At the SOGGA level, SrAu4As4 (I4/m, tetragonal) shows a density of states within about 0.2 eV of the Fermi level of 0.258 states/eV per atom.